* Rb2KFeF6 (Fm-3m, No. 225): r²SCAN+U μ0M 0.33 T
* Ca2SnGeTe4 (P2/m, No. 10): r²SCAN+rVV10 ΔEf -0.96 eV per atom
* Rb2VCl4F2 (C2/m): r²SCAN+U+rVV10 computed direct gap Eg^dir 1.68 eV
* Nb4AuSnB2 (P-6m2, No. 187): DFT (r2SCAN) ratio of absorption cross-section to particle volume for a small sphere suspended in water at wavelengths of 400 to 700 nm 11 μm²/μm³, ratio of absorption cross-section to particle volume for a small sphere suspended in water at wavelengths of 700 to 1350 nm 5.4 μm²/μm³
* FrIF2 (R-3m, No. 166): DFT (r2SCAN) I 5p electron count per atom (filled states) 4.4, centroid of the occupied I 5p PDOS (E_VBM = 0) -1.07 eV, F 2p electron count per atom (filled states) 5.6, centroid of the occupied F 2p PDOS (E_VBM = 0) -3.40 eV
* CsKFeCl4 (P21): r²SCAN+U+rVV10 conduction-band density-of-states effective mass 26 m_e, electron effective density of states (Nc) at 300 K 3.3e+21 per cm³, energy difference from the first conduction band to the next with the same spin 0.28 eV, hole effective mass mh* 11 m_e, mh* (DOS) 8.5 m_e, effective density of states at the valence band edge at 300 K 6.2e+20 per cm³
* C9H4N3OSTl (P2_1/c, No. 14): r²SCAN+rVV10 shifted to the HSE06 gap lowest photon energy with direct absorption coefficient α_dir ≥ 1 μm⁻¹ 3.17 eV, computed offset of the absorption onset above the band gap 0.29 eV, lowest photon energy with direct absorption coefficient α_dir ≥ 10 μm⁻¹ 3.52 eV, α at 589 nm (direct transitions only) 0.00 per μm, ideal solar cell efficiency η (thickness L = 0.5 μm, direct absorption) 2.4 %
* Mg2Ag8Al (Immm, No. 71): DFT (r2SCAN) shortest Ag–Al distance 2.57 Å, shortest Mg–Ag distance 2.79 Å, minimum Ag–Ag interatomic distance 2.81 Å
* Ba2ScO3Cl (P4/nmm, No. 129): r²SCAN shifted to the HSE06 gap lowest photon energy with direct absorption coefficient α_dir ≥ 1 μm⁻¹ 5.76 eV, computed offset of the absorption onset above the band gap 0.80 eV, lowest photon energy with direct absorption coefficient α_dir ≥ 10 μm⁻¹ 6.16 eV, α at 589 nm (direct transitions only) 0.00 per μm, ideal solar cell efficiency η (thickness L = 0.5 μm, direct absorption) 0.0 %
* La2Co2Cl (P-6m2, No. 187): DFT (r2SCAN) color coordinate L* 74, a* coordinate in CIELAB color space -3, CIELAB b* 4, CIELAB chroma C* 5
* HfSnO4 (I4_1md, No. 109): DFT (r2SCAN) Hf 5d electron count per atom (filled states) 1.6, centroid of the occupied Hf 5d PDOS (E_VBM = 0) -3.34 eV, Sn 5s electron count per atom (filled states) 0.6, centroid of the occupied Sn 5s PDOS (E_VBM = 0) -6.53 eV, Sn 5p electron count per atom (filled states) 0.9, centroid of the occupied Sn 5p PDOS (E_VBM = 0) -4.02 eV
* LiMg2Pt5 (I4/mmm, No. 139): DFT (r2SCAN) reflectance at a wavelength of 450 nm 56 %, reflectance at a wavelength of 550 nm 57 %, reflectance at a wavelength of 633 nm 57 %, reflectance at a wavelength of 650 nm 59 %
* Sr3Pd2Ge4 (C2/m): DFT (r2SCAN) Sr 4d partial density of states at the Fermi level per eV per Sr atom 0.32, Pd 4d partial density of states at the Fermi level per eV per Pd atom 0.24, Ge 4s partial density of states at the Fermi level per eV per Ge atom 0.030, Ge 4p partial density of states at the Fermi level per eV per Ge atom 0.42
* Zn2Ti3O8 (C2/m, No. 12): DFT (r2SCAN) E_above_hull 47 meV atom⁻¹, E_coh 5.83 eV per atom, density ρ 4.63 g cm⁻³; vs expt.: ZnTi1.5O4 (alloy, spinel, Fd-3m): density = 4.52 g/cm³ (X-ray density)
* Hf2TaPd (P4/mmm): DFT (r2SCAN) Hf-site Vzz 3.04 ×10²¹ V/m², asymmetry parameter η of the Hf EFG tensor 0.00, magnitude of e²qQ/h at the Hf site 248 MHz, highest zero-field quadrupole resonance frequency of the Hf nuclei 53.1 MHz, Ta-site Vzz 28.0 ×10²¹ V/m², asymmetry parameter η of the Ta EFG tensor 0.00
* YTiFe4 (F-43m, No. 216): r²SCAN + spin-orbit coupling Y orbital magnetic moment (spin quantization axis along a) -0.003 μB, Ti orbital magnetic moment (spin quantization axis along a) -0.022 μB, Fe orbital magnetic moment (spin quantization axis along a) 0.036 μB
* K2AuPuO6 (I4/mmm, No. 139): r²SCAN+U modulus of the Pu atomic spin moment with SO coupling 0.95 μB
* Tl3Mn2SnF9 (P-3m1, No. 164): r²SCAN+U shortest Mn–F distance 2.09 Å, shortest Sn–F distance 2.35 Å, shortest Tl–F distance 2.96 Å
* La3ScSn2 (Immm, No. 71): DFT (r2SCAN) ratio of absorption cross-section to particle volume for a small sphere suspended in water at wavelengths of 400 to 700 nm 18 μm²/μm³, ratio of absorption cross-section to particle volume for a small sphere suspended in water at wavelengths of 700 to 1350 nm 5.7 μm²/μm³
* Y5CuPb3 (P6_3/mcm, No. 193): DFT (r2SCAN) cell volume per atom 27.1 Å³ per atom
* Rb2PdBrCl3 (Amm2, No. 38): r²SCAN+rVV10 Rb-site Vzz 1.63 ×10²¹ V/m², asymmetry parameter η of the Rb EFG tensor 0.65, magnitude of e²qQ/h at the Rb site 5.25 MHz, highest zero-field quadrupole resonance frequency of the Rb nuclei 2.81 MHz, Br-site Vzz 39.6 ×10²¹ V/m², asymmetry parameter η of the Br EFG tensor 0.12
* V3O5 (P2/c): r²SCAN+U K0 210 GPa; vs expt.: bulk modulus = 269 GPa (single crystal, isothermal, linear PV fit, diamond anvil cell XRD)
* ZrMnCu4 (F-43m, No. 216): DFT (r2SCAN) elastic stiffness constant C11 216 GPa, elastic stiffness constant C12 100 GPa, elastic stiffness constant C44 71.9 GPa
* Ti3MnRh4 (P4/mmm, No. 123): DFT (r2SCAN) net spin moment 0.00 Bohr magnetons per atom
* BaLa4Si3O13 (P6_3, No. 173): r²SCAN shifted to the HSE06 gap ordinary-ray index of refraction at a wavelength of 589 nm 1.85, refractive index nc at 589 nm 1.83
* Ta10Ge6C (P-31m, No. 162): DFT (r2SCAN) DOS at EF with SOC 0.47 per eV per atom
* Hf2TaCo (P4/mmm, No. 123): DFT (r2SCAN) color coordinate L* 79, a* coordinate in CIELAB color space 2, CIELAB b* 7, CIELAB chroma C* 7
* Ti3Rh2Pt2 (C2/m, No. 12): DFT (r2SCAN) cell volume per atom 15.1 Å³ per atom
* C9H14O5 (P21): r²SCAN+rVV10 mh* along b 19 m_e, effective mass of holes at an angle of 2° to [10−1] 20 m_e
* Cs4ZnO3 (P2_1/c, No. 14): hybrid DFT (HSE06) computed band gap Eg 3.24 eV
* LiCuMnO4 (Imma, No. 74): r²SCAN+U net spin moment 0.14 Bohr magnetons per atom
* K2NaSbF6 (P2_1/c, No. 14): r²SCAN shifted to the HSE06 gap lowest photon energy with direct absorption coefficient α_dir ≥ 1 μm⁻¹ 5.50 eV, computed offset of the absorption onset above the band gap 0.07 eV, lowest photon energy with direct absorption coefficient α_dir ≥ 10 μm⁻¹ 5.55 eV, α at 589 nm (direct transitions only) 0.00 per μm, ideal solar cell efficiency η (thickness L = 0.5 μm, direct absorption) 0.0 %